Ge2SbScTe6 [R3], temperature: 600, bands: hse06, carriers: electrons, doping: 19 | perturbation theory (r2SCAN) | electronic permittivity, as AMSET was given it: 12.9
GeSnTe2 [Pmc21] | perturbation theory (r2SCAN) | electronic permittivity, as AMSET was given it: 15.6
AsAuNa2 [Cmcm], temperature: 600, bands: hse06, carriers: electrons, doping: 19 | perturbation theory (r2SCAN) | electronic permittivity, as AMSET was given it: 13.2
half-Heusler CoSnV [F-43m], temperature: 300, bands: hse06, carriers: holes, doping: 19 | perturbation theory (r2SCAN) | electronic permittivity, as AMSET was given it: 27.5
As2I2SnZn2 [P-4m2], temperature: 600, bands: hse06, carriers: electrons, doping: 19 | perturbation theory (r2SCAN) | electronic permittivity, as AMSET was given it: 7.2
Cu3Ge3P6Sn2 [I-43m], temperature: 600, bands: hse06, carriers: electrons, doping: 19 | perturbation theory (r2SCAN) | electronic permittivity, as AMSET was given it: 24.3
stannite Cu2HgSiTe4 [I-42m], temperature: 300, bands: hse06, carriers: holes, doping: 19 | perturbation theory (r2SCAN) | electronic permittivity, as AMSET was given it: 13.6
Ag2Ga2TeS3 [C2] | perturbation theory (r2SCAN) | electronic permittivity, as AMSET was given it: 7.1
LiMoO2 [F-43m] | perturbation theory (r2SCAN) | electronic permittivity, as AMSET was given it: 6.8
BaCd2Sb2 [Pnma], temperature: 600, bands: hse06, carriers: electrons, doping: 19 | perturbation theory (r2SCAN) | electronic permittivity, as AMSET was given it: 14.9
Ag2ScInTe4 [I-42m], temperature: 300, bands: hse06, carriers: holes, doping: 19 | perturbation theory (r2SCAN) | electronic permittivity, as AMSET was given it: 8.2
BiSbSe4 [Cm], temperature: 600, bands: hse06, carriers: electrons, doping: 19 | perturbation theory (r2SCAN) | electronic permittivity, as AMSET was given it: 14.8